DFT results

a shorted capacitor of polar (Pca21) Hf0.5Zr0.5O2 (001) between W(110) electrodes, 8 cation planes thick, ordered alloy, bcc W strained to fit the film, abrupt single-domain model, polarization counted from cubic fluorite, with 1/2 O added for each outermost cation at its top interface, polarized toward the top interface
functional: PBEsol on r2SCAN+rVV10 geometries
remark: not checked against measurements
change in electron barrier height at the top interface relative to the stoichiometric interface: -0.44 eV

a shorted capacitor of polar (Pca21) Hf0.5Zr0.5O2 (111) between Ru(0001) electrodes, 6 cation planes thick, ordered alloy, hcp Ru strained to fit the film, abrupt single-domain model, polarization counted from cubic fluorite, with 1/2 O added and 1/2 H added for each outermost cation at its top interface, polarized toward the top interface
functional: LDA on r2SCAN+rVV10 geometries
remark: not checked against measurements; the film became distorted at an interface
change in electron barrier height at the top interface relative to the stoichiometric interface: 0.53 eV

a shorted capacitor of tetragonal (P4mm) BaTiO3 (001) between RuO2-ended SrRuO3(001) electrodes, 17 cation planes thick, ending in BaO, cubic perovskite SrRuO3 strained to fit the film, abrupt single-domain model, with Pb in place of all the outermost cations at its top interface, polarized away from the top interface
functional: RPBE on r2SCAN+rVV10 geometries
remark: not checked against measurements; a band edge is near the Fermi level in r2SCAN+rVV10, so carriers may spill into the film; sensitive to spin in the reference capacitor
change in electron barrier height at the top interface relative to the stoichiometric interface: -0.12 eV

short-circuited Mo(110)/Hf₀.₅Zr₀.₅O₂(001)/Mo(110) capacitor with a polar Pca2_1 film, 8 cation planes thick, ordered alloy, bcc Mo strained to fit the film, abrupt single-domain model, polarization counted from cubic fluorite, with W in place of all the outermost cations and 1 O added for each outermost cation at its top interface, polarized toward the top interface
functional: LDA on r2SCAN+rVV10 geometries
remark: not checked against measurements
change in electron barrier height at the top interface relative to the stoichiometric interface: 0.00 eV

short-circuited TiN(111)/Hf₀.₅Zr₀.₅O₂(001)/TiN(111) capacitor with a polar Pca2_1 film and Ti-terminated electrodes, 8 cation planes thick, ordered alloy, rock-salt TiN strained to fit the film, abrupt single-domain model, polarization counted from cubic fluorite, with Ti in place of all the outermost cations at its top interface, polarized away from the top interface
functional: PBEsol on r2SCAN+rVV10 geometries
remark: not checked against measurements; the film became distorted at an interface; the reference film became distorted at an interface
change in electron barrier height at the top interface relative to the stoichiometric interface: 0.40 eV